[r2SCAN meta-GGA] Au₆Sn₂Sb in C2/m, No. 12, 119Sn Mössbauer spectrum: isomer shift against CaSnO3 or SnO2 (Sn) = 2.54 mm/s, quadrupole splitting (Sn) = 0.93 mm/s, field gradient Vzz (Sn) = -10.9 ×10²¹ V/m², field gradient's asymmetry (Sn) = 0.39
[r2SCAN+rVV10] La₄SnSbTe₂ in P2/m, No. 10, 119Sn Mössbauer spectrum: isomer shift against CaSnO3 or SnO2 (Sn) = 1.97 mm/s, quadrupole splitting (Sn) = -0.12 mm/s, field gradient Vzz (Sn) = 1.43 ×10²¹ V/m², field gradient's asymmetry (Sn) = 0.39